| formula | space group | system | theory | remark | work function [eV] |
|---|---|---|---|---|---|
| ScHf3Te8 | C2/m | sheet, 1 layer | rVV10 | doubtful | 5.40 |